DFT results

r2SCAN meta-GGA run on WCrO4 (C2/m) finished: area fraction of the dominant facet family in the Wulff shape = 25 %, weighted surface energy γ̄ (Wulff shape) = 1.69 J/m^2, sphericity of the equilibrium crystal shape = 0.90